polar orthorhombic (Pca2_1) Hf₀.₅Zr₀.₅O₂, Mo on 12.5% of cation sites, compensating cation vacancies on 6.25% of cation sites, zero stress, single Zr₁₄Hf₁₂Mo₄O₆₄ SQS, homogeneous polarization switching via Pbcm, O ions crossing the cation planes / PBEsol (remark: the same calculation in r2SCAN+rVV10 missed its lab check; real films switch at far lower fields) / intrinsic coercive field from the path's steepest slope (forward) 23.6 MV/cm / intrinsic coercive field from the path's steepest slope (backward) 26.6 MV/cm